{"formula": "Mg2HgP2", "sg": "P3m1", "xc": "PET-OMAD-S (machine-learned potential)", "formation energy [eV/atom]": -0.4}
{"formula": "Al2NbMo", "sg": "P4/mmm, No. 123", "xc": "DFT-LDA", "formation energy [eV/atom]": -0.2}
{"formula": "AlBN2", "sg": "P-4m2, No. 115", "xc": "PET-MAD-S 1.6 (machine-learned potential)", "formation energy [eV/atom]": -1.2}
{"formula": "CV2", "sg": "P-3m1, No. 164", "experiment": "CV2 (phase not stated): formation enthalpy = -146 kJ/mol (298 K)", "xc": "DFT (PBEsol)", "formation energy [eV/atom]": -0.5}
{"formula": "PbSr4S5", "sg": "I4/mmm, No. 139", "xc": "r²SCAN+SOC", "remark": "doubtful: it includes the strain energy of another functional's geometry", "formation energy [eV/atom]": -2.1}
{"formula": "Ga4N2PSb", "sg": "Cm, No. 8", "xc": "HSE06 hybrid DFT", "formation energy [eV/atom]": 0.0}
{"formula": "PbSnZn2Te4", "sg": "C2/m", "xc": "PET-MAD-S 1.6 (machine-learned potential)", "formation energy [eV/atom]": -0.3}
{"formula": "Ti5VC3", "sg": "P31m", "xc": "DFT-LDA", "remark": "doubtful: it includes the strain energy of another functional's geometry", "formation energy [eV/atom]": -0.6}
{"formula": "InZr2N", "sg": "R-3m, No. 166", "xc": "DFT (PBEsol)", "formation energy [eV/atom]": -1.2}
{"formula": "RhRu6Ti", "sg": "Fm-3m, No. 225", "xc": "HSE06 hybrid DFT", "remark": "doubtful: it includes the strain energy of another functional's geometry", "formation energy [eV/atom]": -0.1}
{"formula": "2H-AuAlO2", "sg": "P63/mmc", "xc": "DFT (PBEsol)", "formation energy [eV/atom]": -2.0}
{"formula": "RuSc2P", "sg": "Amm2, No. 38", "xc": "HSE06 hybrid DFT", "formation energy [eV/atom]": -1.1}
{"formula": "Ba2Mn4PbGe3", "sg": "Amm2", "xc": "DFT (PBEsol)", "formation energy [eV/atom]": -0.1}
{"formula": "GaCa2Si3", "sg": "Pmm2, No. 25", "xc": "r²SCAN+SOC", "formation energy [eV/atom]": -0.4}
{"formula": "NiRuSi2", "sg": "Cm, No. 8", "xc": "RPA@r²SCAN", "formation energy [eV/atom]": -0.4}
{"formula": "LaZrZn2Sb2", "sg": "P-3m1", "xc": "DFT (PBEsol)", "formation energy [eV/atom]": -0.4}
{"formula": "Al2K2Po3Te", "sg": "Fmm2, No. 42", "xc": "PET-MAD-S 1.6 (machine-learned potential)", "formation energy [eV/atom]": -0.8}
{"formula": "Mn2EuP2", "sg": "P-3m1, No. 164", "xc": "r2SCAN meta-GGA", "remark": "doubtful", "formation energy [eV/atom]": -0.9}
{"formula": "GeSc2Se4", "sg": "R3m, No. 160", "xc": "optB88-vdW", "formation energy [eV/atom]": -1.3}
{"formula": "gallium arsenate", "sg": "I4_1/amd, No. 141", "experiment": "GaAsO4 (P3121): formation enthalpy = -240.6 kcal/mol (298 K)", "xc": "RPA@r²SCAN", "formation energy [eV/atom]": -1.6}
{"formula": "CaCdGa3", "sg": "I-4m2", "xc": "HSE06 hybrid DFT", "formation energy [eV/atom]": -0.3}
{"formula": "TiTaAgC", "sg": "R3m", "xc": "DFT (PBEsol)", "formation energy [eV/atom]": -0.4}
{"formula": "Sn2Cs2Te5S", "sg": "P1, No. 1", "xc": "PET-OMat-S (machine-learned potential)", "formation energy [eV/atom]": -0.5}
{"formula": "CsK3H4O4", "sg": "P1", "xc": "DFT (PBEsol)", "remark": "doubtful: it relaxed to a cell whose proportions differ from the given one's by over 8%", "formation energy [eV/atom]": -1.4}